DFT results

crystal	case	theory	IAO partial charge of Ge [e]	intrinsic atomic orbital charge on the maltolate ligand [e]	⟨q$_{IAO}$⟩ of the OH ligands [e]	q$_{IAO}$(most positive H) [e]
aqueous [Ge(C6H5O3)(OH)5]²⁻	octahedral, singlet, ligand bound by 1 phenolic O; ligand, in any protonation state: maltolate	ωB97M-V/SMD//B3LYP-D4 with no outer waters	1.64	-0.64	-0.60	0.372